DFT results

| compound | symmetry | case | method | remark | result |
|---|---|---|---|---|---|
| bare W(110) slab | - | C atom (in C5H5; bonded to H and 2 C, and to 2 W of the surface) of the adsorbed product of the step CoCp2 → Co(C5H5)* + C5H5*, coverage 0.88 per nm² | PBEsol ΔSCF on r2SCAN+rVV10 geometries | not checked against measurements; the product may have lower forms | core-level C 1s binding-energy shift (relative to C bonded to 4 H in gaseous CH4, after adding the adsorbate-free surface's work function) -1.51 eV |
| amorphous gallium zinc oxide with an atomic Ga:Zn ratio of 1:1 | - | O atom (bonded to 2 Ga and 1 Zn; 2.80 Å from the defect) at an O vacancy holding one H (charge -1; as H on metal; the missing O was bonded to 2 Ga and 1 Zn; nearest metals Ga at 1.9 Å, Zn at 2.1 Å, Ga at 2.6 Å, Zn at 3.0 Å and Zn at 3.1 Å) | r²SCAN | such values missed their lab check; a learned potential made the glass; metals trap two of the electrons | quadrupole coupling C_Q of ¹⁷O 4.97 MHz; field-gradient asymmetry η 0.50 |
| non-crystalline LaAlO3 | - | one He atom, at one cell's bottleneck, in a ring of 2 Al, 2 La and 4 O atoms, centred 1.2 Å from the nearest atom of the undisturbed glass, closest contact He to O 2.18 Å | r2SCAN on r2SCAN+rVV10 geometries | not checked against measurements; a learned potential made the glass; bonds of the glass change | barrier to permeation (highest point of the easiest path through the glass, relative to the free gas) 1.26 eV; barrier to diffusion (highest point of the easiest path through the glass, relative to the lowest site) 0.99 eV |
| quartz (SiO2) | P3_221, No. 154 | K–C complex (K_i–C_O), net spin 1 μB at charge +2 and 2 μB at charge +1, in a metastable form at charge +1 | r²SCAN | it has rearranged away from the named sites; a lower electronic state was found; one vibration describes it poorly; from an extrapolated curve; such values missed their lab check | Huang Rhys factor (charge +2, from the geometry of charge +1) 45 |
| 2H-MoS2 | P63/mmc | O on S's site next to interstitial H, 2H polytype, at the measured lattice, charge 0, Cs symmetry, local vibrational mode: the 2nd highest of 4, a bend or wag of H across its bond to O | r²SCAN | - | share of the mode's kinetic energy (on the defect's H) 0.87; share of the mode's kinetic energy (on the defect's O) 0.13; angle of the motion from the c axis (for the defect's H) 90 degrees |
| gas-phase dissociative electron attachment e⁻ + P(NEtMe)2(OH) → P(NEtMe)(OH)⁻ + NEtMe | - | - | ωB97M-V//ωB97X-D3(BJ) | not checked against measurements | thermochemical threshold energy at 0 K 2.51 eV |
| reaction AlH(CH3)2* → AlH(CH3)* + CH3* on Al-terminated RuAl(100) precovered with 1.9 dmbd per nm² | - | 1.61 nm² cell, dmbd: 2,3-dimethylbutadiene | rev-vdW-DF2 | this method missed its lab check on clean surfaces' barriers; the clean surface's cell may differ in width | energy of the transition state less that on the clean surface, both relative to the gas 0.38 eV |
| free-standing ZrO2 slab (parent phase: polar orthorhombic Pca21, orientation: (010), cation layers: 6) | - | polar axis c, with 4 H2O taken up on each face per 27 Å² cell | r2SCAN+rVV10 | the same calculation in HSE06 missed its lab check; some molecules are loosely bound and turn easily; sensitive to the arrangement of H; the k-mesh can miss a band edge | ionisation energy (from the bulk band edge, mean of both faces) 7.83 eV |
| bare Ir(111) | - | band of the Zn-C stretch of CH2 bonded to C and Zn (one mode per cell) at the reacting site after the step ZnEt2 → ZnEt* + Et*, 1.0 nm² cell | r2SCAN+rVV10 | not checked against measurements; noisy force constants; the product may have lower forms | infrared intensity (per cell, field normal to the surface) 3.1 km/mol |
| zinc at the Σ11 [1-10](113) symmetrical tilt grain boundary in body-centered cubic molybdenum | - | 1.01 solute atoms per nm² | GGA-PBEsol | the same calculation in r2SCAN missed its lab check | segregation energy from its most stable site in bulk Mo (negative if bound) (most stable site) -0.58 eV |
| H at an interstitial site in amorphous In-Si oxide (In:Si = 14:1 at. ratio) | - | 152-atom sample no. 6 | HISS | a learned potential made the glass; the activation energy is too high, to judge by measurements on In-Ga-Zn oxides | long-range migration barrier from the deepest site (charge +1) 1.64 eV |
| V_O near the a-La2O3/a-HfO2 interface | - | 4.3 Å into the amorphous HfO2 from interface 1, at a site bonded to 3 Hf | HSE | one site in one model | net spin moment (charge state 0) 0.00 μB; shortest distance across the vacancy, Hf-Hf (charge state 0) 3.44 Å |